First-principles data

formula  space group  case  functional  remark  result
BiSb<sub>3</sub>Ti<sub>2</sub>  No. 42  -  LAK  -  density of states N(E) averaged over approximately E<sub>F</sub> ± 0.2 eV 0.305 states/eV per atom
Bi3S4  R-3m  -0.8% biaxial strain in the (0001) plane  HSE06+D3(BJ)  -  density of states N(E) averaged over approximately E<sub>F</sub> ± 0.2 eV 0.299 states/eV per atom; strain-induced change in total energy 1.007 meV/atom; average in-plane normal stress (+ tensile, − compressive) -0.859 GPa
copper  -  [001] axis strained uniaxially by +3%  DFT-r2SCAN  -  density of states N(E) averaged over approximately E<sub>F</sub> ± 0.2 eV 0.284 states/eV per atom; average Fermi velocity 11.49 10⁵ m/s; strain-induced change in total energy 2.935 meV/atom; uniaxial stress σ (positive in tension) 2.740 GPa
TaAlGe  I4mm  -  DFT-PBEsol  -  density of states N(E) averaged over approximately E<sub>F</sub> ± 0.2 eV 0.814 states/eV per atom; average Fermi velocity 3.634 10⁵ m/s
Ag<sub>7</sub>Ir  No. 225  at 6 GPa  r²SCAN+rVV10  -  density of states N(E) averaged over approximately E<sub>F</sub> ± 0.2 eV 0.366 states/eV per atom
AlGaLa<sub>4</sub>Ru<sub>4</sub>  No. 5  (100) in-plane biaxial strain of -1.2%  AM05  -  density of states N(E) averaged over approximately E<sub>F</sub> ± 0.2 eV 0.541 states/eV per atom
Sb<sub>2</sub>ZnZr<sub>6</sub>  No. 189  at 3 GPa  vdW-DF2  -  density of states N(E) averaged over approximately E<sub>F</sub> ± 0.2 eV 0.690 states/eV per atom
Nb2ZnAl3  R-3m  -  N12  -  density of states N(E) averaged over approximately E<sub>F</sub> ± 0.2 eV 0.288 states/eV per atom
B<sub>4</sub>Ni<sub>2</sub>Ta  No. 71  -  r²SCAN+rVV10  -  density of states N(E) averaged over approximately E<sub>F</sub> ± 0.2 eV 0.367 states/eV per atom
AlPd<sub>6</sub>Te  No. 123  at the lattice parameters of ScPd<sub>6</sub>Te  DFT-PBEsol  -  density of states N(E) averaged over approximately E<sub>F</sub> ± 0.2 eV 0.624 states/eV per atom; Hill shear modulus 43.81 GPa; Young's modulus (Voigt–Reuss–Hill average) 119.5 GPa; C<sub>11</sub> 192.7 GPa; C<sub>12</sub> 124.7 GPa; C<sub>13</sub> 123.4 GPa
Ir<sub>3</sub>Y<sub>2</sub>Zr  No. 123  (001) in-plane biaxial strain of +1%  DFT-PBEsol  doubtful  density of states N(E) averaged over approximately E<sub>F</sub> ± 0.2 eV 0.557 states/eV per atom; strain-induced change in total energy 2.634 meV/atom
HfMgPtZn  No. 131  (001) in-plane biaxial strain of +3.6%  mBEEF  -  density of states N(E) averaged over approximately E<sub>F</sub> ± 0.2 eV 0.414 states/eV per atom; average in-plane normal stress (+ tensile, − compressive) 1.419 GPa
Mn<sub>2</sub>Te<sub>6</sub>Ti  No. 12  +4.5% shear deformation between [010] and [001]  TM  -  density of states N(E) averaged over approximately E<sub>F</sub> ± 0.2 eV 0.492 states/eV per atom; near-E<sub>F</sub> spin polarization -32.72 %; largest on-site spin moment 2.829 μB
Co2PtCu4  Imm2  on the lattice of Co2PtNi4  DFT-PBEsol  -  density of states N(E) averaged over approximately E<sub>F</sub> ± 0.2 eV 0.887 states/eV per atom; near-E<sub>F</sub> spin polarization -58.66 %; largest on-site spin moment 1.547 μB
Mn2Fe3Co2Pt  C2/m  -  DFT-r2SCAN  -  density of states N(E) averaged over approximately E<sub>F</sub> ± 0.2 eV 0.420 states/eV per atom; near-E<sub>F</sub> spin polarization -35.22 %; largest on-site spin moment 3.558 μB
D022 NbPd<sub>3</sub>  -  (110) in-plane biaxial strain of +3%  MS0  -  density of states N(E) averaged over approximately E<sub>F</sub> ± 0.2 eV 0.455 states/eV per atom; average Fermi velocity 4.590 10⁵ m/s
CdCoGa<sub>2</sub>Sr  No. 123  at the lattice parameters of SrCoZnGa<sub>2</sub>  optB88-vdW+SOC  -  density of states N(E) averaged over approximately E<sub>F</sub> ± 0.2 eV 0.717 states/eV per atom; largest on-site spin moment 0.001 μB
rocksalt niobium monocarbide  No. 225  +2.25% shear deformation between [110] and [001]  DFT-PBEsol  doubtful: the differences between the cells may be largely numerical noise or rounding  density of states N(E) averaged over approximately E<sub>F</sub> ± 0.2 eV 0.359 states/eV per atom; average Fermi velocity 8.120 10⁵ m/s
CdPt5Pd2  I4/mmm  -  r²SCAN+D3(BJ)  -  density of states N(E) averaged over approximately E<sub>F</sub> ± 0.2 eV 1.087 states/eV per atom
HgPb<sub>4</sub>Te<sub>5</sub>  No. 139  (001) in-plane biaxial strain of +1%  DFT-PBEsol  doubtful: the average over energy may be far from the value at the Fermi level itself, and can even change the other way  density of states N(E) averaged over approximately E<sub>F</sub> ± 0.2 eV 0.193 states/eV per atom
AsPdYb  No. 189  at 6 GPa  TASK  doubtful: the pseudopotential, basis or grid may have caused an error  density of states N(E) averaged over approximately E<sub>F</sub> ± 0.2 eV 0.449 states/eV per atom
hcp iron  No. 194  +1.2% shear deformation between [11-20] and [1-100]  mBEEF  -  density of states N(E) averaged over approximately E<sub>F</sub> ± 0.2 eV 1.136 states/eV per atom; average Fermi velocity 3.749 10⁵ m/s; strain-induced change in total energy 0.485 meV/atom; shear stress component 2.409 GPa
Au<sub>3</sub>CuLa<sub>2</sub>Sn<sub>4</sub>  No. 115  -  DFT-PBEsol  -  density of states N(E) averaged over approximately E<sub>F</sub> ± 0.2 eV 0.394 states/eV per atom
ZrMo7  P4/mmm  -  DFT-PBEsol  -  density of states N(E) averaged over approximately E<sub>F</sub> ± 0.2 eV 0.516 states/eV per atom